Crystal & Case & Functional & Remark & Initial-state O 1s core-level binding energy shift relative to the O average in the defect-free film [eV] & Initial-state O 1s core-level shift (CLS) from the same atom's binding energy in the pristine structure [eV] \\
\hline
InGaZnO$_4$ in the amorphous state & O atom (bonded to 2 In and 2 Zn; 2.82 Å from the defect) at an O vacancy (charge 0; the missing O was bonded to 3 In and 1 Ga; nearest metals Ga at 1.4 Å, In at 1.9 Å, In at 2.2 Å, In at 2.6 Å and Ga at 3.4 Å) & r2SCAN & not checked against measurements; a learned potential made the glass; with the core hole its sign may differ & -0.50 & 0.06 \\